DFT results

Within RPBE on rescaled rev-vdW-DF2 geometries, diffusion of subsurface O toward the Si/Ti-terminated TiSi(210) surface (axes b < c < a, the most weakly bound atom of an adsorbed layer of 10.3 O atoms/nm² (10 per cell), with the others left on the surface, from its most stable site up to 2.15 Å deep to that on the surface) (remark: not checked against measurements) is found to have an overall classical barrier height (ZPE excluded) of 0.81 eV.
Within DD-r²SCAN + one-dimensional multiphonon theory with HSE06 coupling, a Fe interstitial defect in m-hafnium oxide (total spin moment of 2 μB in the 0 charge state and 1 μB in the -1 charge state) (remark: a lower electronic state was found; such values missed their lab check badly, and real capture can be far faster) is found to have an electron capture cross section by direct multiphonon emission at 300 K for the defect in charge state 0 of 4.2e-16 cm².
An O self-interstitial in C-type yttrium oxide (total spin moment of 1 μB in the +1 charge state and 0 μB in the 0 charge state) was studied in r2SCAN (remark: such values missed their lab check), where its 1D effective phonon energy ħΩ, charge +1, +1/0 CCD equals 19 meV, its relaxation energy in charge state 0, from the equilibrium geometry of charge state +1 equals 1.28 eV, its Huang–Rhys factor S for relaxation in charge state 0 from the geometry of charge state +1 equals 38, its 1D effective phonon energy ħΩ, charge 0, +1/0 CCD equals 28 meV and its free-to-bound emission linewidth at 0 K (electron capture in charge state +1) equals 0.47 eV.
the vapor-phase ligand metathesis of HfH3Cl with BH3 giving HfH4 and BH2Cl was studied in ωB97X-D3(BJ), where its newly formed Hf–H bond distance in product 1 equals 1.85 Å, its MBO of the newly formed Hf–H bond in product 1 equals 0.96 and its Hf Hirshfeld charge (first product) equals 0.76 e.
Within ωB97X-D3(BJ), the reaction Co(acac)2 + CH3OH → Co(CH3O)(acac) + Hacac in the gas phase (Hacac: acetylacetone (enol), acac: acetylacetonate) is found to have an entropy change of the reaction at 298 K and 1 bar of 44.2 J/(mol K) and a ΔZPE of reaction of -0.4 kJ mol⁻¹.
the reaction SiCl3N(CH3)2* → N(CH3)2* + SiCl3* on Si-terminated ZrSi2(021) (axes c < a < b) was studied in rev-vdW-DF2 (remark: this method missed its lab check; a lower path, on which other bonds change too, may exist; only an estimate, as no saddle converged), where its energy barrier for the surface reaction from the adsorbed initial state equals 1.36 eV and its transition-state energy referenced to the vapor-phase reactant equals 0.68 eV.
Within HSE06, a complex of a F interstitial defect and a Cl-for-O substitution in monoclinic zirconia (lowest-energy configuration for each charge state) (remark: not checked against measurements) is found to have a P_min (q = 0), lowest principal value of the elastic dipole tensor Pij (P > 0 for expansion) of 4.0 eV, a P2 (q = 0), elastic dipole tensor eigenvalue with P1 ≤ P2 ≤ P3 (positive for expansion) of 11.7 eV and a maximum eigenvalue of the elastic dipole tensor Pij for q = 0 (positive = expansive) of 18.8 eV.
Within DD-PBE0 on HSE06 geometries, a Ca-for-Ga substitution in monoclinic gallium oxide (charge +1, spin 1, on the Ga site with 6 O at a mean 2.00 Å, about C1 symmetry, nucleus: Ga with 4 O at 1.81 to 1.91 Å, 1.91 Å from the atom with the most spin) is found to have a ⁶⁹Ga quadrupole coupling constant of 38.2 MHz and a N↑ − N↓ in the atom's Voronoi cell of -0.005 electrons.
Within PBEsol ΔSCF on r²SCAN+rVV10 geometries, a surface Ge atom (bonded to 3 Ge, and to Si of the adsorbate; 0.4 Å below the adsorbate-free surface's top heavy atom) beside reacted SiH3Cl (split into SiH3 (on Ge) and Cl (on Ge)) on bare Ge(100) in the p(2×2) buckled-dimer reconstruction (adsorbate coverage of 0.78 per nm²) (remark: its lab check passed, but had no case like this; a 3p hole stands in for the 3d one; other products may be lower) is found to have an EB(Ge 3d5/2) (adsorbate-free surface E_vac = 0, calibrated to one experimental line) of 33.86 eV and a germanium 3d5/2 core-electron binding energy shift (ΔCEBE) from the same level in the substrate of 0.03 eV.
A Sb-for-Ga substitution in GaP (gallium phosphide) (charge -1, spin 1/2, about C3v symmetry, nucleus: P with 4 Ga at 2.36 to 2.37 Å, 6.65 Å from the atom with the most spin, mean of 3 alike) was studied in HSE06 (remark: the isotropic part lacks core polarization), where its isotropic hfcc a(³¹P) equals 30.5 MHz and its dipolar ³¹P hyperfine coupling T (A∥ = A_iso + 2T) equals 2.21 MHz.
Within HSE06 on r²SCAN geometries, a Ga atom (neighbours O at 1.80 and 1.85 Å; H at 1.68 Å; nearest metal Zn at 2.77 Å; 1.66 Å from the defect) with the most spin in its sphere at an O vacancy holding one H (charge 0; as H on metal; the missing O was bonded to 2 In and 1 Ga; nearest metals Ga at 1.7 Å, In at 2.0 Å, In at 2.4 Å, Ga at 3.3 Å and Zn at 3.4 Å) in non-crystalline InGaZnO4 formed by cooling at 3 kelvin per picosecond (remark: not checked against measurements; a learned potential made the glass; it may ionize in a larger cell; this method's Ga and In couplings were 30 to 70% too small in two measured radicals; the isotropic part lacks core polarization; this form is never the stable one in HSE06) is found to have an A_iso(⁶⁹Ga) of 2112 MHz, a principal hyperfine parameter Aii(⁶⁹Ga), smallest by absolute value of 2036 MHz, an intermediate-magnitude principal value of the ⁶⁹Ga hyperfine tensor of 2042 MHz and a largest-magnitude principal component of the gallium-69 hyperfine interaction of 2257 MHz.
oxygen vacancy (V_O) close to the interface between amorphous HfO2 and amorphous Al2O3 (5.0 Å into the a-Al2O3 from interface 1) was studied in r2SCAN (remark: one site in one model; shallow levels aren't counted; includes a wider rearrangement of the stack; a lower state of another sort isn't counted; a lower structure may be missing), where its stable charge state at the VBM of amorphous HfO2 equals 2 e and its q at EF = E_CBM of amorphous HfO2 equals 0.00 e.
An O atom (neighbours Ga at 1.83 Å (which has 4 O), Ga at 1.84 Å (4 O), Zn at 2.00 Å (4 O)) in amorphous Ga-Zn oxide (Ga:Zn = 5:1) (defect-free, quenched sample 5, 1 eV broadening, energy scale calibrated to ZnO's measured peak) was studied in r²SCAN with half a core hole (remark: not checked against measurements; a learned potential made the glass), where its peak absorption cross section at the oxygen K edge (1st peak out of 3) equals 1.12 Mb, its maximum cross-section σ_max of O K-edge absorption peak 2 of 3 equals 1.12 Mb and its O K-edge absorption cross section at the 3rd of 3 peaks equals 1.28 Mb.
An ordered monolayer of the phosphonic acid C10H6F17O3P (R-PO(OH)2 → RPO3* + H2, R = 1H,1H,2H,2H-perfluorodecyl) on bare Co(0001) surface (1-molecule cell, 2.72 molecules/nm²) was studied in optB88-vdW on rev-vdW-DF2 geometries (remark: this kind of calculation missed its lab check; such changes were mostly too negative; noisy by about 0.05 eV), where its work function change upon coating equals 0.74 eV.
Within DD-PBE0 on HSE06 geometries, a complex of a H interstitial defect and a B-for-C substitution in zinc-blende silicon carbide (3C polytype, charge +1, spin 1/2, about C2v symmetry, nucleus: Si with 4 C at 1.88 to 1.90 Å, 4.78 Å from the atom with the most spin, mean of 2 alike) (remark: probably depends on the cell's size) is found to have a N↑ − N↓ in the atom's Voronoi cell of 0.009 electrons.
The reaction HF(g) → HF(surface, split or whole) on HF-covered rutile SnO2(110) (4.7 HF/nm², initially bare) (1.29 nm² supercell) was studied in rev-vdW-DF2//r²SCAN+rVV10 (remark: not checked against measurements; sensitive to the slab's thickness), where its mean energy of reaction for building up this coverage from zero equals -1.78 eV and its mean reaction energy between 3.1 nm⁻² and this coverage equals -1.63 eV.